aqueous-phase scission of the tantalum–oxygen bond in TaO(OH)₂-OTaO(OH)₂ (a molecular model for Ta₂O₅) by the OH⁻ ion (2 extra explicit H2O, [etchant] = 1 M, hydrolysis pathway) was studied in ωB97M-V/SMD//B3LYP-D4 (remark: this method missed its lab check; includes the metal's uptake of water; the metal may hold too few waters; forms with a further bridge, which can be much lower, were left out), where its free energy of the pre-reaction complex with respect to the isolated reactants at 25 °C equals -125.0 kJ mol⁻¹ and its relative free energy of the product complex (PC) at 25 °C, with the sum of the isolated reactants set to zero equals -75.0 kJ mol⁻¹.
Within r²SCAN on HSE06 geometries, the Si(B)–Al(B) center in h-boron nitride (P6₃/mmc) (at the measured lattice, charge 0, spin 1/2, about C1 symmetry, nucleus: Si with 3 N at 1.68 to 1.71 Å, part of the defect and with the most spin) is found to have an integrated spin magnetization in the atom's Voronoi volume of 0.584 electrons.
Within r²SCAN+rVV10//rev-vdW-DF2, the reaction CH3CH2I* → C2H5* + I* on Ru(0001) precovered with 4.9 I per nm² (1.02 nm² cell) (remark: the same calculation in rev-vdW-DF2 missed its lab check on clean surfaces' barriers; further bonds break past the saddle) is found to have a barrier height from the adsorbed reactant to the transition state of 0.33 eV, a reverse reaction barrier with respect to separately adsorbed products of 0.98 eV and a change in apparent activation energy relative to the clean surface, both measured from the gas phase of 0.96 eV.
The Ti(Al)–Li(Al) center in 2H-aluminum nitride (charge 0, spin 1/2, about Cs symmetry, nucleus: N with 4 Al at 1.89 to 1.91 Å, 2.88 Å from the atom with the most spin, mean of 2 alike) was studied in HSE06 hybrid DFT, where its ¹⁴N Fermi contact hyperfine constant equals 3.59 MHz, its ¹⁴N anisotropic hyperfine constant b (A∥ = a + 2b) equals 2.47 MHz, its ¹⁴N nuclear quadrupole coupling constant equals 0.20 MHz, its nuclear quadrupole coupling asymmetry η equals 0.43, its integrated spin magnetization in the atom's Voronoi volume equals 0.042 electrons and its atomic s spin population ρ_s (PAW sphere) equals 0.002 electrons.
Within PBEsol + transition-state theory with r²SCAN vibrations, the silicon vacancy defect on the (101̄1) surface (Si termination) of C40-structured NbSi₂ (topmost atoms moved to the most favorable positions found, as-cut periodicity retained) (remark: the same calculation in r2SCAN missed its lab check on pure metals' adatoms; a lower path may exist; this form of the face wouldn't be stable in equilibrium) is found to have a log₁₀(D_⊥ / cm² s⁻¹) of the defect at 300 °C, perpendicular to [010] of -10.9, a log10 of the mass-transfer surface diffusivity δ_s·D_s in cm^3/s across [010] at 100 °C, stoichiometric composition of -30.0, a log10 of the mass-transfer surface diffusivity δ_s·D_s in cm^3/s across [010] at 300 °C, stoichiometric composition of -22.7 and a log10 of the mass-transfer surface diffusivity δ_s·D_s in cm^3/s across [010] at 400 °C, stoichiometric composition of -20.7.
In diffusing by the vacancy mechanism in RuAl (ruthenium aluminide) (Pm3̄m) (substituting for Al, as a complex with a vacant Al site) was studied in RPBE on r²SCAN geometries (remark: the same calculation in r2SCAN missed its lab check; a structure wasn't relaxed in its final electronic state; an upper bound; the vacancy wasn't relaxed in its final electronic state), where its E_a for diffusion at constant c_v equals 2.73 eV.
Within ωB97X-D3(BJ), the gas-phase ligand exchange Sn(C2H5)2(CH3)2 + Zn(C2H5)2 → Sn(C2H5)3(CH3) + Zn(C2H5)(CH3) is found to have a ΔS‡ (298 K, 1 bar, singlet path, vs. separated reactants) of -222.6 J/(mol K) and a ZPVE term in the enthalpy barrier for the singlet channel with respect to infinitely separated reactants of 4.3 kJ mol⁻¹.
Within r²SCAN+rVV10, the band of the N-H stretch of hydrogen-bonded NH bonded to two Si (one mode per cell) at the reacting site after the step N-H* + SiMe3(NMe2) → N-SiMe3* + HNMe2 on NH₂/NH-terminated β-Si₃N₄(101̄0) (4.5 NH₂ nm⁻², 4.5 NH nm⁻²) (A_cell = 1.3 nm²) (remark: not checked against measurements; the product may have lower forms) is found to have an infrared intensity per cell for polarization perpendicular to the surface of 0.8 km/mol.
Within rev-vdW-DF2, the saddle point for P diffusing into stepped Ir(211) (between the most stable adsorbed and absorbed (≤ 2.15 Å deep) states of P, at 1.4 atoms/nm²) (remark: the saddle leads to a state with a displaced host atom) is found to have a frozen-host vibration frequency of the phosphorus atom for the softer of its two modes transverse to the path of 286 cm^-1 and a ν_⊥(P) (higher of two modes perpendicular to the path, fixed host) of 432 cm^-1.
the gas-phase fragmentation GaCl₂(hmds) → GaCl₂ + hmds (hmds: bis(trimethylsilyl)amido) was studied in r²SCAN-D4//ωB97X-D3(BJ) (remark: not checked against measurements), where its bond dissociation energy at 0 K equals 3.70 eV.
Within HSE06 on r²SCAN geometries, an O atom (neighbours Ga at 1.87 Å (which has 5 O), In at 2.22 Å (6 O), In at 2.24 Å (5 O), In at 2.28 Å (5 O); 2.54 Å from the defect) at interstitial H (charge -1; as H on metal; nearest metals In at 1.8 Å, Ga at 2.4 Å, Ga at 2.9 Å, In at 2.9 Å and Zn at 3.0 Å) in amorphous In-Ga-Zn oxide (In:Ga:Zn = 3:2:1) (remark: such values missed their lab check; a learned potential made the glass; usually not the lowest form at this charge) is found to have an electric quadrupole coupling constant C_Q of the O-17 nucleus of 1.59 MHz and an asymmetry parameter of the nuclear quadrupole interaction of 0.53.
An ordered monolayer of the alcohol C10H5F17O (R-OH → RO* + ½ H2, R = 1H,1H,2H,2H-perfluorodecyl) on bare Ag(111) surface (surface density 2.32 molecules per nm², 1 in each cell) was studied in rev-vdW-DF2 (remark: this kind of calculation missed its lab check; such changes were mostly too negative), where its work function shift ΔΦ on coating equals -0.08 eV.
The Vac(O)–La(Zr) center in baddeleyite (zirconium dioxide) (charge -2, spin 1/2, on the O site with 3 Zr at a mean 2.09 Å, about C1 symmetry, nucleus: O with 4 Zr at 2.15 to 2.25 Å, 2.2 Å from the atom with the most spin) was studied in DD-PBE0 on HSE06 geometries, where its a_iso(¹⁷O) equals -0.03 MHz, its ¹⁷O anisotropic hfi parameter (A∥ − a)/2 equals -4.66 MHz, its nuclear quadrupole coupling constant of ¹⁷O equals 0.21 MHz and its integrated spin magnetization in the atom's Voronoi volume equals 0.056 electrons.
Within r2SCAN meta-GGA, Ni on Y's site in cubic Y2O3 (Ia-3) (on the Y site with 6 O neighbours at a mean 2.28 Å, net spin 1 μB at charge -2 and 0 μB at charge -3, in a metastable form at charge -3) (remark: it has rearranged away from the named sites; a lower electronic state was found; such values missed their lab check) is found to have a relaxation energy in charge state -2, from the equilibrium geometry of charge state -3 of 1.38 eV, a Huang–Rhys factor in charge state -2, starting from the geometry of charge state -3 of 44, an effective mode energy in charge state -2, one-dimensional -2/-3 configuration coordinate of 27 meV, a relaxation energy in charge state -3, from the equilibrium geometry of charge state -2 of 1.33 eV, a Huang–Rhys factor in charge state -3, starting from the geometry of charge state -2 of 51 and an effective mode energy in charge state -3, one-dimensional -2/-3 configuration coordinate of 22 meV.
O_i near the a-Al₂O₃/a-In₃GaZn₂O₈ interface (7.3 Å into the amorphous In₃GaZn₂O₈ layer from interface #2, charge-+2 geometry bonded to 1 In + 1 O + 1 Zn, charge--2 geometry bonded to 2 In + 2 Zn) was studied in HSE06 hybrid DFT (remark: one site in one model), where its M_tot (spin) for charge state -1 equals 1 μB, its nearest-neighbor distance of the O atom, to Zn, charge state -1 equals 1.910 Å, its atomic charge of O in the intrinsic atomic orbital basis, charge state -1 equals -1.08 e and its peak single-atom spin from Hirshfeld population analysis, on O, in the -1 charge state equals 0.81 μB.
a Si vacancy with added 2 H near the interface of pseudomorphic Si0.5Ge0.5 on Si(001) (Si side of interface 1, d = 3.4 Å) was studied in r2SCAN meta-GGA (remark: one site in one model; not checked against measurements), where its binding energy (positive if bound) relative to 2 separate atoms of interstitial H 6.8 Å into the Si (Fermi level at the VBM of Si0.5Ge0.5) equals 4.60 eV, its binding energy (positive if bound) relative to 2 separate atoms of interstitial H 6.8 Å into the Si (Fermi level at mid-gap of Si0.5Ge0.5) equals 4.25 eV and its binding energy (positive if bound) relative to 2 separate atoms of interstitial H 6.8 Å into the Si (Fermi level at the CBM of Si0.5Ge0.5) equals 3.63 eV.
Within DD-r²SCAN, the Vac(Si)–B(Si) center in zinc blende Si₀.₅Ge₀.₅ (ordered-alloy cell, N↑ − N↓ equivalent to 0 μB with defect charge +1 and 1 μB with defect charge 0) (remark: the same atoms are lower as another defect; such values missed their lab check) is found to have a relaxation energy in charge state +1, from the equilibrium geometry of charge state 0 of 0.10 eV, a Huang–Rhys factor in charge state +1, starting from the geometry of charge state 0 of 10, an effective mode energy in charge state +1, one-dimensional +1/0 configuration coordinate of 10 meV, a relaxation energy in charge state 0, from the equilibrium geometry of charge state +1 of 0.08 eV, a Huang–Rhys factor in charge state 0, starting from the geometry of charge state +1 of 8.9 and an effective mode energy in charge state 0, one-dimensional +1/0 configuration coordinate of 9 meV.
an N vacancy with added Cl near the Si₂N₂O/Si(001) interface (Si side of interface 1, d = 0.2 Å) was studied in HSE06 hybrid DFT (remark: one site in one model), where its M_tot (spin) for charge state +2 equals 0.00 μB, its nearest-neighbor distance of the Cl atom, to Si, charge state +2 equals 2.154 Å and its atomic charge of Cl in the intrinsic atomic orbital basis, charge state +2 equals -0.07 e.
Within PBEsol ΔSCF on r²SCAN+rVV10 geometries, an F atom (in F5Mo; bonded to Mo; one of 3 alike) of reacted MoF6 (split into F5MoO (with O from the slab, on In) and F (on In)) on fluorinated bixbyite In2O3(111), with 3.4 bridging F per nm² (coverage 0.56 per nm²) (remark: its lab check passed, but had no case like this; other products may be lower; less sure, as electrons probably drifted into a level that the hole pulls down) is found to have a F 1s core-level binding energy (CLBE, from the surface's pre-adsorption vacuum level, aligned to one measured peak) of 691.13 eV.
Within PBEsol on rescaled r²SCAN geometries, fluorine trapped by the titanium vacancy in TiC (titanium monocarbide) (Fm3̄m) (remark: not checked against measurements; the lone vacancy reconstructs, with host C displaced off the lattice sites) is found to have a log10 of the vacancy concentration per host atom required to trap 50% of the F at 100 °C of -47.1, a log10 of the vacancy concentration per host atom required to trap 50% of the F at 400 °C of -26.0 and a log10 of the vacancy concentration per host atom required to trap 50% of the F at 800 °C of -16.2.
a free-standing (111) film of 6 cation layers cut from monoclinic (P21/c) ZrO2 (bare, doped with 2 Gd for Zr and 1 O vacancy per 49 Å² cell, dopants in the middle layers) was studied in r²SCAN+rVV10 (remark: not checked against measurements), where its mean Δ bond vector, doped vs undoped, cation layer 1 from the surface, symmetrized over both faces equals 0.05 Å, its mean Δ bond vector, doped vs undoped, cation layer 2 from the surface, symmetrized over both faces equals 0.11 Å and its mean Δ bond vector, doped vs undoped, cation layer 3 from the surface, symmetrized over both faces equals 0.30 Å.
Within r²SCAN+rVV10, the etch step (*O)SiF3 + HCl(g) + NH3(g) → *OH + NH3(g) + SiClF3(g) (HCl breaking the last Si-O back bond, with NH3 as the proton's relay; once the site has reacted with 2 HF) on α-cristobalite SiO2(101) with 4.9 single silanols per nm² (1.63 nm² cell) (remark: not checked against measurements; a better way to the gas may need less) is found to have an energy change on desorption of both gaseous product molecules of 1.21 eV.
a rutile cell of 16 TiO₂ formula units in which carbon replaces 1 of the titanium atoms (stress-free, space group Cm, the ideal rutile cell's axes a ≤ b) was studied in r²SCAN+rVV10 (remark: not checked against measurements; the cell is polar, so this may be a frozen ferroelectric's response; undoped rutile TiO2 comes out much too soft; includes local shifts around the defects), where its ionic polarisation using formal charges equals 22.5 μC/cm².
Within HSE06-D3(BJ)//r²SCAN+rVV10, the etch step COF2(g) → COF (on 1 Ni and 1 O) + F (on 2 Ni), with the surface's Ni-O parted (COF2 breaking its C-F bond) on clean NiO(100) surface (A = 1.38 nm² per surface cell) (remark: not checked against measurements; no Hubbard U; the adsorbed state is a chemically bound adduct; the path starts from an adduct) is found to have an energy of adsorption before the reaction step (negative if bound) of -0.96 eV.